DFT-PBE gives a HfZrTi2N4(100) slab (I4/mmm, tetragonal) (slab thickness = 6.6 Å) a work function φ of 2.30 eV. rev-vdW-DF2 gives an yttrium nickel borocarbide(100) slab (I4/mmm, tetragonal) (slab thickness = 7.0 Å) a work function φ of 4.35 eV.